Q: What does DFT-r2SCAN give for SrAgNiZn [R3m]?
A: The ρλ perpendicular to the c-axis is 12.34 10⁻¹⁶ Ω m² and the ρλ along the c-axis is 37.93 10⁻¹⁶ Ω m².